Computed values

Crystal	Symmetry	Case	Method	Remark	Result
W4SSe7	P3m1, No. 156	uniaxial [11-20] strain of -3%	PBE+D3(BJ)	doubtful	average electron effective mass 0.47 m₀
MgS	F-43m	+1.5% uniaxial strain along [111]	SCAN	-	ΔE vs. the undeformed cell 1.340 meV atom⁻¹; longitudinal stress in uniaxial tension (+) or compression (−) 1.299 GPa